Simulation summary

At the transition-state theory on PBEsol level, a single Mo adatom on Al(111) with Pb in a quarter of its top layer (remark: not checked against measurements; the adatom is metastable, as it's lower once it enters or rearranges the surface; functionals disagree on its spin; the added element's arrangement is assumed; the prefactor is assumed, and may be tenfold off) shows a jump rate per path along the easiest diffusion direction at 25 °C of 1.6 s⁻¹, a jump rate per path along the easiest diffusion direction at 100 °C of 700 s⁻¹, a jump rate per path along the easiest diffusion direction at 250 °C of 740000 s⁻¹ and a jump rate per path along the easiest diffusion direction at 400 °C of 3.8e+07 s⁻¹.
According to transition-state theory on RPBE with r2SCAN+rVV10's prefactor, a single Mg atom adsorbed on Ru(0001) with a monolayer of H in the fcc hollow sites (remark: the same calculation in r2SCAN+rVV10 missed its lab check on barriers) has a jump rate per path along the easiest diffusion direction at 25 °C of 8.1e+07 s⁻¹, a jump rate per path along the easiest diffusion direction at 100 °C of 8.3e+08 s⁻¹, a jump rate per path along the easiest diffusion direction at 250 °C of 1.2e+10 s⁻¹ and a jump rate per path along the easiest diffusion direction at 400 °C of 5.1e+10 s⁻¹.